First-principles data

| Formula | Space group | Theory | Bulk modulus [GPa] |
|---|---|---|---|
| monoclinic Zn2Sn2P3Sb | C2 | PET-MAD-S 1.6 (machine-learned potential) | 61 |
| Mg4CuGa | C2/c | PBEsol | 49 |
| rhombohedral BaSr8As6 | R-3 | PET-OMAD-S (machine-learned potential) | 33 |
| Ca2Cu3Ge | P63/mmc | PBEsol | 77 |